DFT results

- BaCoRuO<sub>5</sub> in P-1: r2SCAN+U shifted to the HSE06 gap calculated absorption threshold measured from the band-gap energy 0.50 eV, direct absorption edge (α = 10 μm⁻¹) 2.36 eV, linear absorption coefficient (direct transitions, 589 nm) 0.00 per μm, ideal PCE at 0.5 μm absorber thickness (direct transitions only) 13.9 %
- Rb<sub>2</sub>PdTe<sub>2</sub> in Immm: r2SCAN+rVV10 shifted to the HSE06 gap calculated absorption threshold measured from the band-gap energy 1.09 eV, direct absorption edge (α = 10 μm⁻¹) 2.30 eV, linear absorption coefficient (direct transitions, 589 nm) 0.30 per μm, ideal PCE at 0.5 μm absorber thickness (direct transitions only) 8.1 %
- Tl<sub>2</sub>SrPbO<sub>6</sub> in R3: r2SCAN shifted to the HSE06 gap calculated absorption threshold measured from the band-gap energy 0.60 eV, direct absorption edge (α = 10 μm⁻¹) 2.20 eV, linear absorption coefficient (direct transitions, 589 nm) 9.0 per μm, ideal PCE at 0.5 μm absorber thickness (direct transitions only) 18.7 %
- Sr2PtTiO6 in P21/c: r2SCAN shifted to the HSE06 gap calculated absorption threshold measured from the band-gap energy 0.19 eV, direct absorption edge (α = 10 μm⁻¹) 3.81 eV, linear absorption coefficient (direct transitions, 589 nm) 0.00 per μm, ideal PCE at 0.5 μm absorber thickness (direct transitions only) 6.3 %
- CeCu2Cl6 in R3: r2SCAN+rVV10 shifted to the HSE06 gap calculated absorption threshold measured from the band-gap energy 0.10 eV, direct absorption edge (α = 10 μm⁻¹) 1.90 eV, linear absorption coefficient (direct transitions, 589 nm) 21 per μm, ideal PCE at 0.5 μm absorber thickness (direct transitions only) 24.2 %
- BaInSiH in P3m1: r2SCAN shifted to the HSE06 gap calculated absorption threshold measured from the band-gap energy 0.46 eV, direct absorption edge (α = 10 μm⁻¹) 1.66 eV, linear absorption coefficient (direct transitions, 589 nm) 30 per μm, ideal PCE at 0.5 μm absorber thickness (direct transitions only) 19.6 %
- AgIn<sub>2</sub>SbO<sub>6</sub> in R3: r2SCAN shifted to the HSE06 gap calculated absorption threshold measured from the band-gap energy 0.17 eV, direct absorption edge (α = 10 μm⁻¹) 4.09 eV, linear absorption coefficient (direct transitions, 589 nm) 1.5 per μm, ideal PCE at 0.5 μm absorber thickness (direct transitions only) 21.3 %
- Cs<sub>3</sub>TmSc<sub>2</sub>Te<sub>6</sub> in C2/m: r2SCAN+rVV10 shifted to the HSE06 gap (remark: 4f levels left out) calculated absorption threshold measured from the band-gap energy 0.71 eV, direct absorption edge (α = 10 μm⁻¹) 2.49 eV, linear absorption coefficient (direct transitions, 589 nm) 0.00 per μm, ideal PCE at 0.5 μm absorber thickness (direct transitions only) 10.1 %
- Cu<sub>2</sub>Fe<sub>5</sub>(PO<sub>4</sub>)<sub>6</sub> in P-1: r2SCAN+U shifted to the HSE06 gap calculated absorption threshold measured from the band-gap energy 0.00 eV, direct absorption edge (α = 10 μm⁻¹) 1.61 eV, linear absorption coefficient (direct transitions, 589 nm) 0.00 per μm, ideal PCE at 0.5 μm absorber thickness (direct transitions only) 8.5 %
- Cu2MnSnTe4 in I-42m: r2SCAN+rVV10 shifted to the HSE06 gap calculated absorption threshold measured from the band-gap energy 0.04 eV, direct absorption edge (α = 10 μm⁻¹) 1.33 eV, linear absorption coefficient (direct transitions, 589 nm) 19 per μm, ideal PCE at 0.5 μm absorber thickness (direct transitions only) 25.4 %
- PbIn<sub>2</sub>S<sub>4</sub> in Pnma: r2SCAN shifted to the HSE06 gap calculated absorption threshold measured from the band-gap energy 0.38 eV, direct absorption edge (α = 10 μm⁻¹) 2.73 eV, linear absorption coefficient (direct transitions, 589 nm) 0.00 per μm, ideal PCE at 0.5 μm absorber thickness (direct transitions only) 10.3 %
- CdSn<sub>2</sub>O<sub>2</sub>IBr in Cm: r2SCAN+rVV10 shifted to the HSE06 gap calculated absorption threshold measured from the band-gap energy 0.18 eV, direct absorption edge (α = 10 μm⁻¹) 3.30 eV, linear absorption coefficient (direct transitions, 589 nm) 0.00 per μm, ideal PCE at 0.5 μm absorber thickness (direct transitions only) 9.3 %